Simulation summary

Lu3Ag2Al [P-3m1] by PBEsol => density of states N(E) averaged over approximately E_F ± 0.2 eV 0.642 states/eV per atom, Voigt–Reuss–Hill shear modulus 30.58 GPa, E_Hill 81.52 GPa, single-crystal elastic constant C11 128.4 GPa, single-crystal elastic constant C12 66.38 GPa, single-crystal elastic constant C13 48.96 GPa